At the DFT (LDA) level, TiNbCu<sub>4</sub> in F-43m, no. 216 shows a density of states within about 0.2 eV of the Fermi level of 1.645 states/eV per atom. At the LAK level, KLiBr<sub>3</sub> in R3c, no. 161 (in the unit cell of KAgBr<sub>3</sub>) shows a density of states within about 0.2 eV of the Fermi level of 1.393 states/eV per atom. At the DFT-PBEsol level, TiMg in R-3m, no. 166 shows a density of states within about 0.2 eV of the Fermi level of 0.763 states/eV per atom. At the DFT (LDA) level, PtGe in R-3m, no. 166 (in the unit cell of SnGe) shows a density of states within about 0.2 eV of the Fermi level of 1.263 states/eV per atom. According to WC, RuNi in P4/mmm, no. 123 has a density of states within about 0.2 eV of the Fermi level of 1.419 states/eV per atom and a mean Fermi velocity of 3.566 10⁵ m/s. At the DFT (LDA) level, monoclinic strontium ruthenium tin oxide (Sr2RuSnO6) in C2/m, no. 12 shows a density of states within about 0.2 eV of the Fermi level of 0.486 states/eV per atom, a spin polarisation near the Fermi level of -95.00 % and a largest spin moment on one atom of 1.306 μB. According to DFT (r2SCAN), Mn<sub>2</sub>Ir<sub>4</sub>HgGe in R-3m, no. 166 ((0001) biaxial strain, ε = +1.5%) has a density of states within about 0.2 eV of the Fermi level of 0.503 states/eV per atom, a spin polarisation near the Fermi level of 69.24 %, a largest spin moment on one atom of 3.781 μB, an energy relative to the unstrained cell of 8.041 meV/atom and a mean in-plane stress, positive in tension of 5.700 GPa. According to DFT-PBE, Heusler LiNi<sub>2</sub>Sn ((110) biaxial strain, ε = +2%) has a density of states within about 0.2 eV of the Fermi level of 0.647 states/eV per atom, a mean Fermi velocity of 5.094 10⁵ m/s, an energy relative to the unstrained cell of 6.033 meV/atom and a mean in-plane stress, positive in tension of 3.551 GPa.